Calculated properties

Compound & System & Functional & Remark & Result \\
\hline
amorphous oxide of In and Zn in the atomic ratio 1:3 & metal with a share of the trapped electrons at interstitial H (charge -1; with two electrons trapped on metals) & LAK ΔSCF on r²SCAN geometries & not checked against measurements; a learned potential made the glass; most sites may ionize in a larger cell; some sites include a lasting rearrangement of the glass; most sites are probably less stable than at charge +1 & 1-sigma scatter of the In 3d core-electron binding energy shift (ΔCEBE) across 14 sites where the atom concerned is indium 0.20 eV; 1-sigma scatter of the Zn 2p core-electron binding energy shift (ΔCEBE) across 9 sites where the atom concerned is zinc 0.29 eV \\
a-In–Ga–Zn–O with cation ratio In:Ga:Zn = 2:1:3 & metal with a share of the trapped electrons at an O vacancy holding one H (charge -1; with two electrons trapped on metals) & r²SCAN ΔSCF & not checked against measurements; a learned potential made the glass; some sites may ionize in a larger cell; some sites include a lasting rearrangement of the glass; most sites are probably less stable than at charge +1 & 1-sigma scatter of the In 3d core-electron binding energy shift (ΔCEBE) across 8 sites where the atom concerned is indium 0.17 eV \\
amorphous In-Zn oxide (In:Zn = 5:1) & nearest metal to an H on metal at an O vacancy holding one H (charge +1) & LAK ΔSCF on r²SCAN geometries & not checked against measurements; a learned potential made the glass & 1-sigma scatter of the In 3d core-electron binding energy shift (ΔCEBE) across 4 sites where the atom concerned is indium 0.34 eV \\
amorphous In-Zn oxide (In:Zn = 1:1) & nearest metal to an H on metal at an O vacancy holding one H (charge +1) & r²SCAN ΔSCF & not checked against measurements; a learned potential made the glass; some sites include a lasting rearrangement of the glass & 1-sigma scatter of the In 3d core-electron binding energy shift (ΔCEBE) across 6 sites where the atom concerned is indium 0.28 eV; 1-sigma scatter of the Zn 2p core-electron binding energy shift (ΔCEBE) across 6 sites where the atom concerned is zinc 0.11 eV \\
amorphous oxide of In and Ga in the atomic ratio 3:1 & metal with a share of the trapped electrons at interstitial H (charge -1; with two electrons trapped on metals) & r²SCAN ΔSCF & not checked against measurements; a learned potential made the glass; most sites may ionize in a larger cell; some sites aren't minima in HSE06; some sites include a lasting rearrangement of the glass; most sites are probably less stable than at charge +1 & 1-sigma scatter of the In 3d core-electron binding energy shift (ΔCEBE) across 25 sites where the atom concerned is indium 0.25 eV \\
amorphous In-Ga-Zn oxide (In:Ga:Zn = 3:2:1) & metal atom (of those within 4 Å) whose 1s level changes most at an O vacancy (charge +2) & LAK ΔSCF on r²SCAN geometries & not checked against measurements; a learned potential made the glass & 1-sigma scatter of the In 3d core-electron binding energy shift (ΔCEBE) across 4 sites where the atom concerned is indium 0.19 eV \\
a-In–Ga–Zn–O with cation ratio In:Ga:Zn = 2:1:1 & metal with a share of the trapped electrons at interstitial H (charge -1; with two electrons trapped on metals) & r²SCAN ΔSCF & not checked against measurements; a learned potential made the glass; most sites may ionize in a larger cell; some sites aren't minima in HSE06; most sites include a lasting rearrangement of the glass; most sites are probably less stable than at charge +1 & 1-sigma scatter of the In 3d core-electron binding energy shift (ΔCEBE) across 36 sites where the atom concerned is indium 0.29 eV \\
a-In–Ga–Zn–O with cation ratio In:Ga:Zn = 4:2:3 & nearest metal to an H on metal at an O vacancy holding one H (charge +1) & r²SCAN ΔSCF & not checked against measurements; a learned potential made the glass & 1-sigma scatter of the In 3d core-electron binding energy shift (ΔCEBE) across 7 sites where the atom concerned is indium 0.33 eV \\
a-In–Ga–Zn–O with cation ratio In:Ga:Zn = 1:1:4 & metal with a share of the trapped electrons at an O vacancy holding one H (charge -1; with two electrons trapped on metals) & HSE06 ΔSCF on r²SCAN geometries & not checked against measurements; a learned potential made the glass; most sites may ionize in a larger cell; some sites include a lasting rearrangement of the glass; most sites are probably less stable than at charge +1 & 1-sigma scatter of the In 3d core-electron binding energy shift (ΔCEBE) across 8 sites where the atom concerned is indium 0.35 eV; 1-sigma scatter of the Zn 2p core-electron binding energy shift (ΔCEBE) across 10 sites where the atom concerned is zinc 0.24 eV \\
a-In–Ga–Zn–O with cation ratio In:Ga:Zn = 4:1:1 & metal atom (of those within 4 Å) whose 1s level changes most at interstitial H (charge +1) & r²SCAN ΔSCF & not checked against measurements; a learned potential made the glass; some sites aren't minima in HSE06; some sites include a lasting rearrangement of the glass & 1-sigma scatter of the In 3d core-electron binding energy shift (ΔCEBE) across 13 sites where the atom concerned is indium 0.27 eV \\
amorphous In-Ga-Zn oxide (In:Ga:Zn = 3:1:2) & metal with a share of the trapped electrons at interstitial H (charge -1; with two electrons trapped on metals) & r²SCAN ΔSCF & not checked against measurements; a learned potential made the glass; most sites may ionize in a larger cell; some sites aren't minima in HSE06; some sites include a lasting rearrangement of the glass; most sites are probably less stable than at charge +1 & 1-sigma scatter of the In 3d core-electron binding energy shift (ΔCEBE) across 28 sites where the atom concerned is indium 0.31 eV \\
melt-quenched amorphous InGaZnO$_4$ (quench rate 270 K/ps) & metal atom (of those within 4 Å) whose 1s level changes most at an O vacancy (charge +2) & r²SCAN ΔSCF & not checked against measurements; a learned potential made the glass; some sites aren't minima in HSE06; some sites include a lasting rearrangement of the glass & 1-sigma scatter of the In 3d core-electron binding energy shift (ΔCEBE) across 13 sites where the atom concerned is indium 0.26 eV \\
amorphous In-Ga-Zn oxide (In:Ga:Zn = 10:1:1) & nearest metal to an H on metal at an O vacancy holding two H (charge +2) & LAK ΔSCF on r²SCAN geometries & not checked against measurements; a learned potential made the glass & 1-sigma scatter of the In 3d core-electron binding energy shift (ΔCEBE) across 4 sites where the atom concerned is indium 0.19 eV \\
a-In–Ga–Zn–O with cation ratio In:Ga:Zn = 2:2:1 & nearest metal to an H on metal at interstitial H (charge -1) & LAK ΔSCF on r²SCAN geometries & not checked against measurements; a learned potential made the glass; some sites aren't minima in HSE06; some sites include a lasting rearrangement of the glass; most sites probably have a lower form & 1-sigma scatter of the In 3d core-electron binding energy shift (ΔCEBE) across 15 sites where the atom concerned is indium 0.26 eV \\
a-In–Ga–Zn–O with cation ratio In:Ga:Zn = 5:1:6 & nearest metal to an H on metal at interstitial H (charge -1) & r²SCAN ΔSCF & not checked against measurements; a learned potential made the glass; some sites include a lasting rearrangement of the glass; most sites probably have a lower form & 1-sigma scatter of the In 3d core-electron binding energy shift (ΔCEBE) across 6 sites where the atom concerned is indium 0.25 eV; 1-sigma scatter of the Zn 2p core-electron binding energy shift (ΔCEBE) across 9 sites where the atom concerned is zinc 0.12 eV \\
a-In–Ga–Zn–O with cation ratio In:Ga:Zn = 2:1:2 & nearest metal to an H on metal at an O vacancy holding one H (charge -1; with two electrons trapped on metals) & r²SCAN ΔSCF & not checked against measurements; a learned potential made the glass; most sites may ionize in a larger cell; some sites aren't minima in HSE06; some sites include a lasting rearrangement of the glass; most sites are probably less stable than at charge +1 & 1-sigma scatter of the In 3d core-electron binding energy shift (ΔCEBE) across 5 sites where the atom concerned is indium 0.17 eV \\
a-In–Ga–Zn–O with cation ratio In:Ga:Zn = 3:1:1 & nearest metal to an H on metal at interstitial H (charge -1) & LAK ΔSCF on r²SCAN geometries & not checked against measurements; a learned potential made the glass; most sites include a lasting rearrangement of the glass; most sites probably have a lower form & 1-sigma scatter of the In 3d core-electron binding energy shift (ΔCEBE) across 10 sites where the atom concerned is indium 0.20 eV \\
a-In–Ga–Zn–O with cation ratio In:Ga:Zn = 5:1:3 & nearest metal to an H on metal at an O vacancy holding one H (charge +1) & LAK ΔSCF on r²SCAN geometries & not checked against measurements; a learned potential made the glass; some sites aren't minima in HSE06; some sites include a lasting rearrangement of the glass & 1-sigma scatter of the In 3d core-electron binding energy shift (ΔCEBE) across 6 sites where the atom concerned is indium 0.31 eV \\